Ge4 La2 Pt3 Rh1 in P4̄m2, at the lattice parameters of La₂RhPt₃Si₄ by r2SCAN+rVV10 -> calculated band gap Eg 0.0 eV
wurtz-stannite AgCd₂GaS₄, uniaxially strained by -3.6% along [001] by HSE06 -> calculated band gap Eg 2.4 eV; vs experimental value: unstrained AgCd2GaS4 (orthorhombic, Pmn21): optical gap 2.15 eV (300 K)
Co2 Cu3 Ni6 Ru4 in C2/m by HSE06 -> calculated band gap Eg 0.0 eV
La2Mo2C3 in C2/m by vdW-DF2 -> calculated band gap Eg 0.0 eV